Computed values

formula; symmetry; case; functional; remark; result
Co(0001) (clean surface); -; "surface Co atom (bonded to 9 Co, and to O of the adsorbate; 0.1 Å above the adsorbate-free surface's top heavy atom; one of 2 alike) beside intact adsorbed tBuCOOH, coverage 1.19 per nm²"; RPBE ΔSCF on r2SCAN+rVV10 geometries; "its lab check passed, but had no case like this; its calibration, in a metal, may not carry over; about the mean of a spin-split line"; binding energy of the Co 2p3/2 photoemission line (zero at the Fermi level, calibrated using one measured line) 778.05 eV
rutile SnO₂; P4₂/mnm, No. 136; nearest-neighbor Zn_{Sn}–Zn_{Sn} pair, charge -3, spin 1/2, about Cs symmetry, nucleus: Sn with 6 O at 2.05 to 2.07 Å, 4.81 Å from the atom with the most spin, mean of 2 alike; hybrid DFT (HSE06); the isotropic part lacks core polarization; "smallest-magnitude principal value of the ¹¹⁹Sn hyperfine tensor 6.51 MHz; intermediate-magnitude principal value of the ¹¹⁹Sn hyperfine tensor 8.79 MHz; principal ¹¹⁹Sn hyperfine coupling constant of largest magnitude 8.86 MHz"
amorphous In-Zn-O with In:Zn = 2:1; -; "O atom (bonded to 4 In; 3.48 Å from the defect) at an O vacancy (charge 0; the missing O was bonded to 3 In and 1 Zn; nearest metals In at 1.6 Å, Zn at 1.8 Å, In at 2.0 Å, In at 2.9 Å and In at 3.7 Å)"; DFT (r2SCAN); "not checked against measurements; a learned potential made the glass; includes a lasting rearrangement of the glass; with the core hole its sign may differ"; "O 1s BE shift (initial state only) vs. mean O BE of the defect-free film 0.24 eV; ΔEB(O 1s, initial state) with respect to the same site in the defect-free cell 0.12 eV"
non-crystalline In–Ga–Zn oxide with [In]:[Ga]:[Zn] = 1:1:2; -; "Zn atom (bonded to 4 O; 2.44 Å from the defect) at interstitial H (charge +1; as a hydroxyl; nearest metals Zn at 2.4 Å, Zn at 2.6 Å, Ga at 2.6 Å, In at 2.8 Å and Ga at 2.8 Å)"; HSE06 on r2SCAN geometries; "such values missed their lab check; a learned potential made the glass"; ⁶⁷Zn quadrupole coupling constant (C_Q) 18.5 MHz
β-Ga2O3; C2/m; Zn on Ga's site next to Zr on Ga's site, in its lowest form at each charge; DD-r2SCAN; not checked against measurements; "relaxation volume at charge +1, Fermi level at the top of the valence band 12.3 Å3; relaxation volume of the defect with charge +1, electron chemical potential at the CBM 19.5 Å3"
m-HfO₂; -; point defect Er_{Hf}, charge -1, no free-carrier scattering, averaged over directions; r2SCAN + T-matrix and Boltzmann transport; "this method missed its lab check on dopants that give free carriers; the defect's scattering is probably a little low; the host's anharmonic force constants fit less well than usual"; defect density threshold for 10% suppression of κph at room temperature 3.7e+20 per cm³
a-HfO₂-coated a-SiO₂; -; "O atom (bonded to 3 Hf at 2.05 to 2.37 Å; 5.3 Å from the defect's centre; 2.5 Å into the amorphous HfO2 from the interface) at interstitial H (charge -1; 1.8 Å into the amorphous SiO2 from the interface) in a stack"; r2SCAN ΔSCF on HSE06 geometries; "atoms' shifts narrowly missed their lab check; one small model of the interface"; O 1s XPS peak shift toward higher binding energy from the average position inside the amorphous HfO₂ before the defect is introduced 0.00 eV
thermal ALD of Ni on Ni(111) from NiCl2, then HCHO; -; doses: 10 Pa for 2 s then 100 Pa for 10 s, with 5 s purges; a mean-field microkinetic model on optB88-vdW//rev-vdW-DF2 (worse than guessing on published processes); "this model missed its lab check; growth may be false or begin too cold, as the functionals may put it too far downhill; saturation is unsure, as dense layers rebuild the surface; unlimited, CVD-like growth from an endless supply of gas, with solid C favoured"; net Ni deposition per ALD cycle at 400 °C 2.0 atoms/nm²
Cu; Fm-3m; adsorbed atomic I on the (111) surface, unreconstructed, with the B step (close-packed, with a triangular microfacet), on the vicinal (332) surface with terraces 11.7 Å wide, one I per 7.6 Å of step, with I at the step, in an hcp hollow, bonded to 1 Cu of the step's edge and 2 Cu of the terrace; RPBE on rescaled PBEsol geometries; not checked against measurements; ΔE vs. lowest-energy terrace site -0.10 eV
ferroelectric TaLiO₃; -; point defect Fe_{Ta}; DFT (r2SCAN); -; "dNN(Fe–O) at q = -3 2.00 angstrom; off-center distance of the Fe dopant, charge state -3 0.04 angstrom"
C diffusion along the Σ13 (510)[001] symmetric tilt grain boundary in bcc Mo; -; -; RPBE; the same calculation in r2SCAN missed its lab check; "interstitial C migration energy along [001] 1.41 eV; interstitial C migration energy along [15̄0] 2.82 eV"
cleavage of hydrogen from surface-bound HCN, with CN and H both staying adsorbed, on NiAl(100) terminated by aluminum; -; -; r2SCAN+rVV10//rev-vdW-DF2; not checked against measurements; ΔE of reaction with adsorbates at infinite separation 0.14 eV
the reaction Si2Cl6* → 2 SiCl3* on Si-terminated NbSi2(10-12) precovered with 3.9 Si per nm²; -; 1.53 nm² cell; RPBE//rev-vdW-DF2; "the search may have missed a lower arrangement of the layer; the clean surface's value is doubtful; DFT didn't follow the whole path; it binds differently on the clean surface"; ΔEa,app (covered − clean), with gas-phase reference states 0.06 eV
intermediate (INT) along the aqueous-phase pathway for Si–O bond breaking by the H₂PO₄⁻ anion in the Si(OSiH₃)(OH)F-OSiH₃ cluster model of SiO₂; -; "3 further explicit waters, etchant at 1 mol/L, associative path; at this point: adduct"; B3LYP-D4/C-PCM; -; Si–O(leaving group) distance 1.660 angstrom
amorphous Si₄₀C₄₄H₆₀ (SiC:H, [H] = 42 at.%); -; reaction Si-CH3 + HBr → Si-Br + CH4 of one molecule with one Si-CH3 bond, at one 1.89 Å bond picked for a low product, with the attacked Si bonded to 4 C, and the leaving C to 3 H and 1 Si at angles of 104°, 109° and 122° to the bond, at the transition state; r2SCAN+rVV10; "the glass is a bond-switching model; the highest of 2 saddles; a higher saddle may lie on the way"; "Bader charge on Si at the site of attack 2.72 e; partial charge (Bader) on the leaving C -0.64 e; Bader charge on the Br atom of the molecule -0.56 e; Bader charge q(H) of the transferred atom 0.25 e"
monoclinic ZrO₂; -; nearest-neighbor Ti_{Zr}–Sr_{Zr} pair, in its lowest form at each charge; DFT (r2SCAN); "the pair may not be bound; not checked against measurements"; "(-2/-3) CTL above the VBM 3.91 eV; pressure coefficient of the (-2/-3) transition level relative to the valence band maximum 20 meV/GPa; rate of change with pressure of EC − ET for the (-2/-3) level -19 meV/GPa"
ZnMgSe₂; P4̄m2, No. 115; point defect Hf_{Zn}, an ordered alloy, in the growth that favours it most, with chemical potentials relative to the elements of -1.33 eV for Hf and -0.01 eV for Zn; r2SCAN+rVV10 with HSE06 band edges; not checked against measurements; "charge-state +2 formation energy (EF at the VB maximum) -1.74 eV; charge-state +1 formation energy (EF at the VB maximum) 0.23 eV; charge-state 0 formation energy (EF at the VB maximum) 2.85 eV; charge-state -1 formation energy (EF at the VB maximum) 5.96 eV; formation energy (EF = Eg/2) 1.21 eV"
gaseous SiH2(PH3); -; name: dihydrido(phosphine)silicon; B2GP-PLYP-D3(BJ)//ωB97X-D3(BJ); not checked against measurements; "electron affinity (adiabatic, anion in loosely held pieces) 0.14 eV; anion VDE (anion is a weakly bound complex of fragments) 1.11 eV"
RhH(CO)₄* → RhH(CO)₃* + CO* on NH-precovered Rh(111) (6.0 NH/nm²); -; 1.01 nm² cell; RPBE//rev-vdW-DF2; "a bond is so stretched that an adsorbate may be little more than its pieces; the layer rearranges into a higher form than its reference, and a lower one may exist; an adsorbed state may be short-lived; it may split as it lands; no saddle, as the path falls straight to the products; the top lies below the separated reactants or products"; top of the proposed energy profile, referenced to the adsorbed reactant -0.03 eV
reaction Si(OH)₃(OP(O)(OH)₂) + H₂O₂ = H₃PO₄ + Si(OH)₃(OOH) (aqueous, as written); -; undissociated molecules at 1 mol/L in pure water, no explicit solvent; DLPNO-CCSD(T)/CBS//B3LYP-D4 plus ωB97M-V/SMD solvation; checked against only a few measurements; Gibbs free energy of reaction at 25 °C 17.0 kJ mol⁻¹
the gas-phase dissociative ionization e⁻ + BCl2(iPr-amd) → BCl(iPr-amd)⁺ + Cl + 2 e⁻; -; iPr-amd: N,N'-diisopropylacetamidinato; r2SCAN-D4//ωB97X-D3(BJ); not checked against measurements; 0 K thermochemical limit for the reaction 9.70 eV
initially bare amorphous Al2O3, after replacing 5.4 O per nm² by 2 Br each; -; removal of one surface atom as AlBr3(g), 1.11 nm² cell; rev-vdW-DF2//r2SCAN+rVV10; "not checked against measurements; a rebuilt layer, which a real surface needn't reach; an upper bound; one patch of a glass that a learned potential made; the slab may be too thin"; energy of removal at the most favourable site found, using surface ligands where any are needed 1.11 eV
In2O3 (Ia-3) with I on 2.08% of the O sites (9.5×10²⁰ cm⁻³); -; periodic array of neutral dopants, at the undoped r2SCAN lattice, no spin-orbit coupling; TASK on r2SCAN geometries; not checked against measurements; "calculated second in-gap impurity band from the bottom, centroid E − E_VBM 0.63 eV; calculated bottom of the second-lowest impurity band in the gap above the valence band edge 0.61 eV; calculated top of the second-lowest impurity band in the gap above the valence band edge 0.65 eV; fraction of states filled in the second-lowest impurity band in the band gap 100 %; share on I of the second-lowest impurity band in the gap 23 %; percentage of the second-lowest in-gap impurity band on the neighbors of I 4 %"
HF-induced splitting of SiH(OH)₂-GeH₃ (SiGe model cluster) at its Si–Ge bond with H₃O⁺ as co-reactant under aqueous conditions; -; 3 further explicit waters, etchant at 1 mol/L, its parts already together, associative path; LC-ωPBE-D3(BJ)/SMD//B3LYP-D4; "this method missed its lab check; ωB97M-V's barriers for Ge and SiGe are far above those from measured etch rates"; "Gibbs free energy barrier at 25 °C (largest rise from the reactants or any preceding minimum) 97.2 kJ mol⁻¹; log10 of the Eyring rate constant per bond (s⁻¹) at 25 °C and 1 M preassociated etchant -4.2"
wurtzite GaN; P63mc; Ge on Ga's site next to Mn on Ga's site, charge 0, spin 5/2, about C1 symmetry, nucleus: N with 1 Ge at 1.83 Å, 2 Ga at 1.94 to 1.95 Å and 1 Mn at 2.11 Å, 2.11 Å from the atom with the most spin; hybrid DFT (HSE06); -; atomic p spin population ρp (PAW sphere) 0.013 electrons
monoclinic (P21/c) ZrO2 with Sn on 6.25% of the cation sites; -; clamped to the polar phase's (001) plane at 0% biaxial strain, in its own lowest orientation, one quasi-random Zr30Sn2O64 cell; r2SCAN+rVV10; -; "ρ 5.965 g/cc; effective frequency of the polar phonons 348 cm-1"
non-crystalline In–Ga–Zn oxide with [In]:[Ga]:[Zn] = 1:4:1; -; "Ga atom (bonded to 4 O; 3.90 Å from the defect) at an O vacancy (charge +2; the missing O was bonded to 1 In, 1 Ga and 1 Zn; nearest metals Zn at 2.2 Å, In at 2.4 Å, Ga at 2.7 Å, Ga at 3.2 Å and Ga at 3.8 Å)"; DFT (r2SCAN); "not checked against measurements; a learned potential made the glass; without the cell's charged background, about 0.2 eV higher per unit of positive charge; with the core hole its sign may differ"; "Ga 1s BE shift (initial state only) vs. mean Ga BE of the defect-free film -0.12 eV; ΔEB(Ga 1s, initial state) with respect to the same site in the defect-free cell -0.17 eV"
Ga vacancy near the interface between SiO₂ and GaN(11̄00); -; 0.6 Å into the GaN from interface 2, at a site bonded to 3 N + 1 O, Fermi level at the VBM of GaN, against α-Ga; DFT (r2SCAN); "one site in one model; includes a wider rearrangement of the stack; not converged with the cell's size; not checked against measurements"; "formation energy for a defect charge of +3 3.24 eV; formation energy for a defect charge of 0 5.62 eV; formation energy for a defect charge of -1 8.37 eV"
non-crystalline In–Ga–Zn oxide with [In]:[Ga]:[Zn] = 3:1:2; -; "O atom (neighbours Ga at 1.89 Å (which has 4 O), In at 2.10 Å (5 O), In at 2.18 Å (6 O), In at 2.33 Å (5 O); 2.7 Å from the defect) at interstitial H (charge -1; as H on metal; nearest metals In at 1.9 Å, In at 2.0 Å, Zn at 2.3 Å, Zn at 2.8 Å and In at 3.2 Å)"; LAK ΔSCF on r2SCAN geometries; "not checked against measurements; a learned potential made the glass; usually not the lowest form at this charge; without the cell's charged background, about 0.2 eV higher per unit of positive charge"; oxygen 1s core-level binding energy minus its mean value in the film without defects 0.22 eV
adsorption of NF₃ on fluorinated anatase TiO₂(101) bearing 5.2 terminal and 5.2 bridging F per nm²; -; coverage 0.86 per nm², intact; HSE06-D3//r2SCAN+rVV10; not checked against measurements; adsorption energy, defined as E(adsorbate/surface) − E(surface) − E(free adsorbate) -0.16 eV
C2H5SH* on clean TaC(100); -; coverage 0.78 per nm², intact; r2SCAN+rVV10; -; "net Bader charge of the adsorbate 0.01 e; work function shift upon adsorption -0.57 eV"
Ti; P6₃/mmc, No. 194; vacancy-assisted iron migration, on Ti's site, paired with a vacancy of Ti; optB86b-vdW on r2SCAN geometries; not checked against measurements; vacancy–solute binding energy, positive for attraction 0.07 eV